Simulation summary

According to AM05, Sc3InN4(100) (I4/mmm) (6.8-Å-thick slab) has a valence band maximum below the vacuum level of 3.69 eV.
According to HSE06@PBE, MgZnO2(11-20) (R-3m) (9.0-Å-thick slab) has a valence band maximum below the vacuum level of 6.21 eV.
At the RPBE level, a sheet of α-PbO (P4/nmm) (4 layers) shows a valence band maximum below the vacuum level of 3.82 eV.
At the DFT (PBEsol) level, the (100) surface of cubic GeTe (Fm-3m) (6.0 Å film) (remark: doubtful: the cells may differ in a second way, such as a distortion that only some of them made, so their differences needn't come from the stated change) shows a valence band maximum below the vacuum level of 4.02 eV.
According to LAK, Cd4HgS5(100) (I-4m2) (4.2-Å-thick slab) has a valence band maximum below the vacuum level of 6.18 eV.
At the hybrid DFT (HSE06) level, a two-dimensional (2D) nanosheet of BN (boron nitride) (Fmm2) (1-layer) shows a valence band maximum below the vacuum level of 6.64 eV.
At the HSE03 level, hexagonal sodium phosphide(0001) (17.7-Å-thick slab) shows a valence band maximum below the vacuum level of 2.92 eV.
According to DFT (PBEsol), rock salt barium telluride(110) (9.8-Å-thick slab) has a valence band maximum below the vacuum level of 4.05 eV. Measurements on BaTe (cubic, Fm-3m) find an ionisation energy of 4.8 eV (298 K, photoelectric threshold).